Relaxed structures from a DFT study of interstitial H near the interface of amorphous ZrO2 on amorphous Al2O3

They can include metastable forms and reference structures, such as a clean host or a free molecule. Learned potentials proposed many of the starting structures, and made any amorphous part.

A periodic cell (Al52HO158Zr40, charge +1), relaxed in HSE06:
251
Lattice="11 0 0 0 11 0 0 0 23.5601" pbc="T T T"
O 0.745 4.525 0.149
Zr 0.031 6.535 0.265
O 6.929 7.25 0.325
Zr 1.192 9.505 0.265
Zr 4.648 2.224 0.399
O 2.379 0.164 0.507
O 9.602 3.101 0.535
O 3.909 5.367 0.508
Zr 8.113 1.813 0.746
O 8.809 10.89 0.925
Zr 8.005 9.058 1.035
O 9.717 7.974 1.126
Zr 4.456 10.03 1.08
O 1.302 7.708 1.461
O 4.348 7.731 1.468
O 0.894 1.937 1.624
O 7.423 5.058 1.555
O 6.302 9.875 1.786
O 4.327 1.024 1.987
O 5.01 3.603 2.034
Zr 5.341 5.672 2.003
O 10.195 5.645 2.093
Zr 0.033 3.77 2.203
O 0.556 10.018 2.196
O 6.975 1.5 2.477
Zr 2.039 0.608 2.747
O 3.165 9.805 2.652
Zr 10.643 8.311 2.946
O 1.652 4.328 3.1
O 8.494 9.152 3.089
Zr 8.382 5.378 3.348
O 6.711 6.747 3.306
Zr 2.978 7.878 3.296
O 3.931 6.076 3.426
Zr 5.204 2.291 3.58
O 9.547 3.624 3.647
Zr 7.347 10.803 3.654
O 1.164 7.201 3.945
O 3.302 1.557 4.113
O 9.075 0.785 4.163
O 6.99 3.942 4.16
O 9.403 7.035 4.275
O 0.983 0.741 4.461
O 5.987 9.534 4.47
O 4.494 3.797 4.737
Zr 2.763 4.815 4.663
Zr 7.471 7.951 4.843
O 10.863 9.079 4.891
O 6.542 1.391 5.024
Zr 8.38 2.548 5.015
O 3.448 8.352 5.147
Zr 10.36 10.898 5.531
O 8.376 9.755 5.621
O 1.774 3.332 5.667
O 7.544 6.016 5.663
Zr 0.119 7.178 5.787
Zr 2.346 1.362 5.989
Zr 5.914 4.701 6.001
O 1.699 5.877 6.074
Zr 4.785 9.413 6.203
O 4.179 0.389 6.314
O 10.009 1.958 6.295
O 10.249 5.422 6.43
O 4.197 5.818 6.467
O 6.49 8.284 6.613
O 7.776 3.567 6.657
O 1.281 10.858 6.775
O 4.975 3.21 7.212
Zr 0.719 4.127 7.238
O 1.06 8.043 7.366
Zr 5.728 1.339 7.589
Zr 8.491 5.382 7.559
Zr 2.903 6.853 7.647
Zr 7.852 9.563 7.626
O 9.908 10.438 7.555
O 7.753 0.796 7.683
O 8.962 7.555 7.834
O 1.594 2.328 7.926
O 6.442 5.296 7.971
O 3.74 8.695 7.959
O 5.831 10.264 7.971
Zr 9.514 1.606 8.279
O 10.016 3.744 8.406
Zr 0.712 9.843 8.436
O 1.598 5.425 8.499
O 3.999 0.965 8.907
Zr 5.123 4.212 9.039
O 6.162 2.4 9.297
O 4.113 6.046 9.437
O 10.978 0.716 9.51
O 8.617 5.599 9.574
O 8.41 9.471 9.608
Zr 4.297 10.006 9.567
O 3.244 3.623 9.745
Zr 2.246 1.763 9.787
O 2.175 10.408 9.784
Zr 9.393 7.513 9.949
O 0.055 8.691 10.02
O 8.959 2.203 10.127
O 5.769 8.509 10.19
O 2.285 7.381 10.278
Zr 2.175 5.325 10.466
O 0.839 3.76 10.649
Zr 9.607 4.096 10.635
O 5.761 10.969 10.734
O 5.591 4.06 11.086
O 10.583 6.097 11.114
Zr 4.479 7.268 11.099
Zr 5.578 1.909 11.176
Zr 7.251 9.684 11.236
O 3.64 9.1 11.445
Zr 10.169 0.869 11.468
O 3.661 1.626 11.464
O 8.378 7.886 11.607
Zr 1.536 8.932 11.556
O 1.266 1.452 11.744
O 8.19 0.399 11.959
O 8.239 4.485 12.156
O 3.236 5.91 12.194
O 6.144 6.567 12.231
O 10.177 2.755 12.256
Al 6.516 4.837 12.307
O 10.944 10.114 12.284
Al 0.877 3.201 12.369
Al 2.701 1.229 12.929
Al 10.756 6.296 12.875
O 6.446 2.136 12.975
O 1.127 7.468 13.01
Al 7.522 7.373 13.132
O 0.664 4.804 13.231
O 6.948 9.128 13.195
O 2.101 10.472 13.416
Al 8.101 1.361 13.543
O 2.201 2.915 13.546
O 9.084 6.354 13.705
O 4.232 0.652 13.814
O 9.819 0.763 13.843
Al 2.731 6.587 13.802
O 6.608 4.617 14.069
O 3.55 8.185 14.127
Al 0.306 10.676 14.06
Al 8.398 4.578 14.154
Al 5.605 1.525 14.422
Al 3.576 10.021 14.436
O 8.651 2.843 14.458
O 4.369 5.839 14.649
O 7.013 0.474 14.739
Al 1.504 4.099 14.848
O 6.755 7.335 14.909
Al 6.839 9.698 14.865
O 0.858 1.204 15.056
Al 10.229 2.139 15.075
Al 4.889 7.516 15.164
Al 5.38 4.591 15.321
O 1.934 5.842 15.262
O 5.159 9.502 15.444
O 10.804 9.663 15.426
O 10.82 3.848 15.513
O 5.219 2.772 15.626
O 8.215 9.186 15.85
O 8.421 5.226 15.973
O 3.082 10.834 15.966
Al 8.205 7.31 16.055
Al 2.16 1.349 16.224
O 2.364 3.192 16.171
O 9.97 7.098 16.399
O 9.663 1.241 16.487
Al 10.232 5.208 16.629
Al 9.318 10.441 16.559
Al 0.033 8.478 16.723
O 4.266 7.32 16.818
Al 2.25 6.271 16.997
O 5.82 4.897 17.06
Al 4.3 10.299 17.203
Al 5.518 2.368 17.392
O 1.602 7.934 17.382
Al 7.603 4.734 17.524
O 5.352 0.669 17.628
O 7.246 2.888 17.585
O 0.69 5.541 17.581
O 7.336 7.111 17.632
Al 8.551 1.716 17.728
O 8.007 0.054 17.759
O 2.434 1.541 17.937
Al 5.587 7.581 17.938
O 10.329 9.718 17.855
Al 2.485 3.383 17.963
O 9.542 4.412 18.126
O 3.138 5.161 18.075
O 5.471 9.291 18.157
O 2.934 10.072 18.423
O 4.361 3.141 18.569
Al 4.835 4.953 18.603
Al 6.757 10.352 18.739
Al 2.086 8.665 18.925
O 1.12 3.564 19.147
O 9.198 2.047 19.304
Al 0.112 5.076 19.256
O 7.587 5.179 19.283
O 5.249 6.564 19.302
Al 8.023 7.035 19.396
Al 2.618 0.518 19.454
O 7.648 8.941 19.508
Al 10.626 10.376 19.488
Al 8.77 3.841 19.749
O 9.733 6.897 19.699
O 0.805 0.633 19.756
O 0.646 8.992 19.91
O 6.659 0.405 20.25
O 3.006 7.917 20.221
O 1.067 6.226 20.307
Al 0.912 2.313 20.378
O 5.262 4.425 20.414
O 2.678 2.013 20.477
Al 8.245 1.256 20.636
Al 3.899 3.224 20.595
Al 10.973 7.573 20.698
O 9.409 10.778 20.672
O 10.194 4.217 20.753
O 3.707 10.654 20.773
O 7.691 2.99 20.867
Al 5.79 6.078 21.014
Al 2.662 6.319 21.061
O 7.228 7.114 21.074
Al 7.27 8.869 21.207
Al 5.25 0.299 21.429
O 2.945 4.554 21.389
Al 3.973 8.915 21.352
O 4.996 2.23 21.615
O 5.659 9.396 21.655
Al 6.335 3.46 21.767
O 4.438 6.96 21.906
O 0.442 2.441 22.109
O 8.408 1.163 22.41
O 6.507 5.092 22.411
O 0.101 8.077 22.424
O 8.321 9.3 22.543
Al 9.42 10.723 22.505
Al 10.352 3.866 22.564
O 2.063 6.417 22.808
O 9.427 5.508 22.942
O 0.116 10.964 22.989
H 6.365 7.473 23.135
O 3.199 8.903 23.067
O 5.123 0.344 23.229
Al 2.515 4.561 23.158
Al 1.287 1.536 23.449
O 2.788 2.793 23.457
O 6.558 2.778 23.474
Al 7.765 5.651 23.476
Al 3.582 7.094 23.523

A periodic cell (Al52HO158Zr40, net moment 1 μB), relaxed in HSE06:
251
Lattice="11 0 0 0 11 0 0 0 23.5601" pbc="T T T"
O 0.729 4.533 0.145
Zr 1.224 9.513 0.247
Zr 10.974 6.55 0.262
Zr 4.637 2.205 0.382
O 6.855 7.131 0.419
O 2.4 0.176 0.496
O 9.613 3.071 0.544
O 3.896 5.373 0.509
Zr 8.114 1.793 0.769
O 8.781 10.867 0.912
O 9.612 7.931 1.145
Zr 7.849 9.068 1.062
Zr 4.567 9.996 1.072
O 1.238 7.728 1.424
O 4.32 7.709 1.493
O 0.912 1.93 1.628
O 7.432 4.997 1.567
O 4.364 1.054 1.984
O 5.017 3.617 2.018
Zr 5.353 5.695 1.984
O 6.324 10.052 2.019
O 10.179 5.61 2.083
Zr 0.042 3.754 2.195
O 0.564 10.039 2.179
O 7.059 1.572 2.563
Zr 2.094 0.594 2.732
O 3.182 9.791 2.667
Zr 10.599 8.368 2.901
O 1.666 4.327 3.084
O 8.479 9.15 3.124
Zr 8.402 5.375 3.328
O 6.733 6.743 3.312
Zr 2.988 7.892 3.322
O 3.95 6.081 3.439
Zr 5.243 2.311 3.552
O 9.572 3.626 3.662
Zr 7.35 10.799 3.73
O 1.152 7.239 3.903
O 3.338 1.556 4.112
O 9.109 0.791 4.189
O 7.007 3.947 4.177
O 9.416 7.032 4.274
O 1.025 0.727 4.459
O 5.983 9.491 4.531
Zr 2.788 4.799 4.635
O 4.518 3.795 4.733
Zr 7.483 7.94 4.86
O 10.852 9.094 4.885
Zr 8.397 2.552 5.01
O 6.544 1.397 5.089
O 3.439 8.311 5.209
Zr 10.392 10.909 5.532
O 8.372 9.765 5.64
O 1.794 3.327 5.661
O 7.555 6.019 5.689
Zr 0.13 7.183 5.733
Zr 2.376 1.361 5.973
Zr 5.937 4.691 5.998
O 1.711 5.877 6.026
Zr 4.799 9.396 6.229
O 4.193 0.374 6.322
O 10.04 1.983 6.303
O 10.26 5.44 6.433
O 4.215 5.804 6.471
O 7.793 3.564 6.666
O 6.51 8.271 6.656
O 1.307 10.867 6.786
O 4.976 3.206 7.205
Zr 0.726 4.132 7.215
O 1.063 8.043 7.339
Zr 5.757 1.341 7.553
Zr 8.503 5.384 7.564
Zr 2.912 6.858 7.594
Zr 7.865 9.559 7.639
O 9.931 10.44 7.557
O 7.777 0.798 7.691
O 1.596 2.343 7.929
O 8.958 7.568 7.861
O 6.454 5.287 7.979
O 3.745 8.688 7.988
O 5.843 10.274 7.984
Zr 9.534 1.614 8.273
O 10.029 3.761 8.408
Zr 0.727 9.829 8.423
O 1.621 5.431 8.47
O 4.001 0.971 8.906
Zr 5.121 4.213 9.024
O 6.164 2.4 9.282
O 4.114 6.051 9.434
O 10.992 0.723 9.51
O 8.62 5.606 9.581
O 8.426 9.491 9.626
Zr 4.303 10.019 9.57
O 3.247 3.622 9.748
Zr 2.25 1.758 9.774
O 2.179 10.406 9.787
Zr 9.396 7.522 9.957
O 0.063 8.694 10.018
O 8.969 2.211 10.121
O 5.777 8.516 10.195
O 2.281 7.385 10.3
Zr 2.185 5.333 10.447
Zr 9.617 4.104 10.627
O 0.839 3.782 10.65
O 5.76 10.974 10.749
O 5.6 4.068 11.071
O 10.583 6.109 11.117
Zr 4.478 7.273 11.09
Zr 5.576 1.918 11.16
Zr 7.253 9.691 11.24
O 3.646 9.106 11.448
Zr 10.172 0.876 11.459
O 3.664 1.627 11.466
O 8.377 7.894 11.616
Zr 1.54 8.939 11.554
O 1.266 1.463 11.739
O 8.19 0.411 11.954
O 8.245 4.492 12.151
O 3.237 5.908 12.193
O 6.144 6.577 12.225
O 10.178 2.759 12.252
Al 6.523 4.848 12.29
O 10.937 10.119 12.281
Al 0.877 3.211 12.364
Al 2.697 1.237 12.926
Al 10.759 6.302 12.877
O 6.437 2.141 12.965
O 1.128 7.474 13.018
Al 7.517 7.381 13.137
O 0.655 4.806 13.238
O 6.949 9.136 13.201
O 2.094 10.479 13.404
Al 8.095 1.371 13.533
O 2.196 2.921 13.544
O 9.085 6.36 13.704
O 4.215 0.664 13.834
O 9.81 0.767 13.842
Al 2.732 6.591 13.8
O 6.611 4.639 14.053
Al 8.399 4.587 14.14
O 3.541 8.194 14.13
Al 0.298 10.682 14.054
Al 5.597 1.539 14.421
O 8.646 2.852 14.449
Al 3.561 10.026 14.435
O 4.367 5.864 14.65
O 7.009 0.489 14.732
Al 1.5 4.095 14.848
O 6.753 7.336 14.91
Al 6.836 9.717 14.867
O 0.846 1.207 15.055
Al 10.218 2.14 15.075
Al 4.887 7.538 15.169
Al 5.386 4.62 15.306
O 1.932 5.839 15.26
O 5.156 9.511 15.435
O 10.797 9.667 15.422
O 10.815 3.846 15.513
O 5.212 2.817 15.586
O 8.212 9.189 15.844
O 8.415 5.229 15.966
O 3.04 10.799 15.966
Al 8.199 7.313 16.058
Al 2.152 1.336 16.224
O 2.357 3.185 16.169
O 9.964 7.102 16.395
O 9.638 1.24 16.48
Al 10.218 5.202 16.625
Al 9.316 10.44 16.554
Al 0.027 8.482 16.72
O 4.289 7.353 16.827
Al 2.218 6.265 16.997
O 5.82 4.901 17.053
Al 4.305 10.305 17.189
Al 5.492 2.401 17.352
O 1.598 7.937 17.372
O 5.288 0.719 17.502
Al 7.603 4.712 17.516
O 7.231 2.879 17.566
O 0.668 5.547 17.581
O 7.344 7.119 17.641
Al 8.522 1.699 17.728
O 7.998 0.031 17.759
O 2.403 1.536 17.935
O 10.327 9.723 17.854
Al 2.478 3.378 17.962
Al 5.6 7.603 17.952
O 9.528 4.389 18.109
O 3.129 5.173 18.062
O 5.51 9.323 18.159
O 2.947 10.071 18.426
O 4.341 3.154 18.546
Al 4.826 4.966 18.594
Al 6.836 10.281 18.8
Al 2.087 8.666 18.915
O 1.107 3.572 19.135
O 9.187 2.028 19.296
Al 0.096 5.088 19.262
O 7.587 5.156 19.271
O 5.259 6.57 19.303
Al 8.032 6.99 19.406
Al 2.606 0.521 19.454
O 7.707 8.89 19.546
Al 10.619 10.373 19.5
Al 8.771 3.821 19.742
O 9.753 6.836 19.684
O 0.794 0.634 19.764
O 0.638 8.98 19.895
O 6.669 0.423 20.217
O 3.003 7.913 20.207
O 1.074 6.223 20.304
Al 0.9 2.325 20.375
O 5.257 4.421 20.392
O 2.667 2.032 20.455
Al 3.892 3.232 20.593
Al 8.256 1.244 20.651
O 10.197 4.193 20.746
Al 10.972 7.561 20.691
O 9.404 10.758 20.688
O 3.666 10.675 20.785
O 7.699 2.982 20.871
Al 5.775 6.061 21.028
Al 2.663 6.322 21.069
O 7.239 7.059 21.088
Al 7.266 8.807 21.24
Al 3.954 8.923 21.335
Al 5.252 0.282 21.397
O 2.944 4.557 21.391
O 5.645 9.398 21.485
O 4.989 2.222 21.594
Al 6.334 3.429 21.768
O 4.429 6.947 21.901
O 0.442 2.435 22.11
O 8.418 1.156 22.416
O 6.475 5.054 22.418
O 0.061 8.071 22.408
Al 9.394 10.69 22.548
Al 10.346 3.852 22.571
O 8.292 9.268 22.563
O 2.049 6.422 22.806
O 9.395 5.47 22.931
O 3.194 8.886 23.036
O 0.112 10.95 22.99
O 5.166 0.327 23.198
Al 2.503 4.571 23.162
H 6.262 7.477 23.3
O 2.782 2.801 23.449
Al 1.287 1.531 23.451
O 6.557 2.745 23.476
Al 7.739 5.601 23.483
Al 3.571 7.099 23.522

A periodic cell (Al52HO158Zr40, net moment 1 μB), relaxed in HSE06:
251
Lattice="11 0 0 0 11 0 0 0 23.5601" pbc="T T T"
Al 3.272 7.133 0.099
O 0.702 4.503 0.155
Zr 0.013 6.542 0.175
Zr 4.626 2.238 0.44
Zr 1.086 9.446 0.418
O 9.597 3.081 0.526
O 7.113 7.256 0.494
O 3.731 5.412 0.561
O 2.297 0.105 0.657
Zr 8.117 1.786 0.816
O 10.091 8.272 1.069
Zr 8.037 8.903 1.062
Zr 4.453 9.98 1.07
O 1.653 7.545 1.269
O 4.359 7.765 1.444
O 8.565 10.938 1.421
O 7.409 4.988 1.602
O 0.865 1.935 1.655
O 6.299 9.801 1.741
Zr 5.324 5.765 1.915
O 4.348 1.061 2.005
O 4.989 3.656 2.015
O 10.216 5.84 2.114
Zr 0.001 3.788 2.163
O 0.75 9.783 2.413
O 6.955 1.619 2.588
O 3.325 9.859 2.743
Zr 2.066 0.582 2.783
O 1.585 4.305 3.115
Zr 10.639 8.036 3.079
O 8.481 8.937 3.116
Zr 2.971 7.918 3.264
Zr 8.278 5.333 3.398
O 3.918 6.123 3.386
O 6.647 6.688 3.385
Zr 7.406 10.777 3.407
Zr 5.172 2.377 3.608
O 9.473 3.582 3.559
O 1.253 7.064 3.909
O 3.284 1.585 4.124
O 9.028 0.691 4.232
O 6.948 3.93 4.223
O 9.387 6.946 4.392
O 0.966 0.727 4.478
O 6.086 9.594 4.476
Zr 2.661 4.973 4.623
O 4.413 3.909 4.706
Zr 7.467 7.95 4.88
Zr 8.342 2.488 5.018
O 10.91 8.946 4.973
O 6.458 1.475 5.154
O 3.475 8.378 5.151
Zr 10.394 10.813 5.54
O 1.825 3.394 5.676
O 7.524 5.99 5.72
O 8.515 9.597 5.693
Zr 2.322 1.397 5.975
Zr 5.843 4.75 5.995
Zr 10.912 7.151 6.089
O 1.617 5.928 6.168
Zr 4.784 9.455 6.155
O 4.135 0.418 6.311
O 10.014 1.925 6.275
O 10.228 5.174 6.305
O 4.174 5.896 6.476
O 7.752 3.48 6.69
O 6.502 8.331 6.656
O 1.277 10.863 6.783
O 4.9 3.266 7.198
Zr 0.763 4.136 7.237
Zr 5.746 1.419 7.45
Zr 8.521 5.248 7.528
O 1.122 8.098 7.454
O 7.78 0.816 7.647
Zr 7.811 9.714 7.584
O 9.922 10.467 7.599
Zr 2.897 6.907 7.674
O 9.427 7.29 7.664
O 1.589 2.32 7.924
O 5.822 10.366 7.926
O 6.454 5.287 7.975
O 3.783 8.74 7.967
Zr 9.563 1.615 8.253
O 10.037 3.73 8.424
O 1.579 5.461 8.547
Zr 0.747 9.878 8.463
O 4.015 1.013 8.912
Zr 5.127 4.234 9.03
O 6.181 2.426 9.223
O 4.117 6.066 9.447
O 0.009 0.738 9.524
O 8.378 9.253 9.479
Zr 4.329 10.051 9.542
O 8.625 5.582 9.557
Zr 2.279 1.785 9.784
O 3.245 3.644 9.768
O 2.209 10.431 9.802
Zr 9.482 7.442 9.915
O 0.073 8.712 10.047
O 8.965 2.186 10.12
O 5.782 8.52 10.178
O 2.312 7.406 10.309
Zr 2.175 5.337 10.485
O 0.852 3.748 10.649
Zr 9.626 4.066 10.618
O 5.85 10.966 10.69
Zr 5.621 1.902 11.103
O 5.621 4.055 11.064
O 10.643 6.078 11.1
Zr 4.486 7.293 11.094
Zr 7.3 9.623 11.188
Zr 10.209 0.867 11.462
O 3.715 1.615 11.463
O 3.675 9.134 11.45
O 8.466 7.862 11.593
Zr 1.573 8.953 11.57
O 1.306 1.456 11.743
O 8.249 0.335 11.92
O 8.266 4.475 12.132
O 3.272 5.922 12.207
O 6.187 6.578 12.198
O 10.196 2.746 12.251
Al 6.547 4.848 12.268
O 10.973 10.124 12.29
Al 0.899 3.191 12.367
Al 2.744 1.231 12.918
O 6.479 2.104 12.922
Al 10.793 6.289 12.868
O 1.152 7.469 13.015
Al 7.571 7.358 13.115
O 0.698 4.795 13.22
O 6.984 9.11 13.157
O 2.122 10.484 13.405
Al 8.121 1.343 13.502
O 2.217 2.9 13.552
O 9.124 6.326 13.685
O 4.247 0.66 13.837
O 9.833 0.761 13.841
Al 2.769 6.595 13.811
O 6.638 4.646 14.031
Al 8.423 4.569 14.126
O 3.567 8.199 14.14
Al 0.327 10.685 14.059
Al 5.635 1.54 14.402
O 8.653 2.834 14.436
Al 3.587 10.026 14.432
O 7.04 0.468 14.702
O 4.4 5.887 14.668
Al 1.522 4.083 14.845
Al 6.865 9.696 14.83
O 6.791 7.342 14.903
O 0.849 1.198 15.086
Al 10.219 2.127 15.086
Al 4.922 7.555 15.189
Al 5.425 4.639 15.296
O 1.96 5.827 15.252
O 5.193 9.509 15.429
O 10.813 9.648 15.397
O 5.237 2.845 15.54
O 10.825 3.836 15.49
O 8.229 9.188 15.833
O 8.426 5.216 15.966
O 3.052 10.782 15.957
Al 8.204 7.319 16.089
Al 2.188 1.331 16.217
O 2.384 3.187 16.171
O 9.976 7.089 16.387
O 9.612 1.226 16.49
Al 9.321 10.427 16.543
Al 10.227 5.187 16.61
Al 0.052 8.464 16.686
O 4.344 7.388 16.854
Al 2.229 6.24 16.994
O 5.85 4.893 17.057
Al 4.353 10.31 17.167
Al 5.491 2.436 17.312
O 1.619 7.916 17.345
O 5.265 0.766 17.401
O 7.236 2.855 17.531
Al 7.637 4.661 17.505
O 0.692 5.501 17.545
Al 8.493 1.66 17.748
O 7.36 7.162 17.679
O 10.352 9.709 17.815
O 8.021 10.978 17.82
O 2.452 1.539 17.925
Al 2.513 3.381 17.965
Al 5.623 7.642 18.006
O 9.557 4.367 18.106
O 3.172 5.18 18.064
O 5.556 9.371 18.198
O 2.983 10.063 18.399
O 4.387 3.175 18.574
Al 4.883 4.992 18.62
Al 2.127 8.653 18.883
Al 6.912 10.223 18.916
O 1.135 3.545 19.136
Al 0.118 5.05 19.227
O 7.594 5.112 19.249
O 9.102 2.055 19.324
Al 2.654 0.507 19.419
O 5.297 6.59 19.356
Al 10.677 10.375 19.427
Al 8.004 6.941 19.459
O 0.837 0.634 19.741
O 9.735 6.823 19.666
O 7.672 8.831 19.709
Al 8.786 3.831 19.775
O 0.662 8.976 19.841
O 1.117 6.227 20.175
O 3.026 7.919 20.183
O 6.678 0.414 20.282
O 2.731 2.015 20.427
Al 0.967 2.311 20.393
O 5.317 4.437 20.445
Al 3.959 3.223 20.577
Al 0 7.537 20.61
O 9.435 10.79 20.581
Al 8.237 1.276 20.719
O 10.226 4.226 20.744
O 3.705 10.639 20.774
Al 2.678 6.305 21.023
O 7.801 3.033 21.051
Al 5.696 6.077 21.175
O 7.245 6.949 21.172
O 2.964 4.521 21.359
Al 7.226 8.683 21.412
Al 3.938 8.865 21.404
Al 5.248 0.277 21.451
O 5.035 2.221 21.598
O 5.638 9.364 21.676
Al 6.35 3.456 21.848
O 4.303 6.951 21.944
H 2.348 0.595 21.986
O 0.418 2.411 22.102
O 0.033 8.033 22.316
Al 9.497 10.627 22.331
O 8.437 1.013 22.494
Al 10.317 3.842 22.562
O 6.36 5.064 22.591
O 8.37 9.297 22.604
O 1.932 6.341 22.674
O 9.389 5.485 22.961
Al 2.472 4.543 23.128
O 3.096 8.924 23.063
O 0.024 10.925 23.107
O 5.04 0.339 23.229
Al 1.28 1.499 23.468
O 6.557 2.687 23.507
O 2.76 2.775 23.456
Al 7.718 5.695 23.529
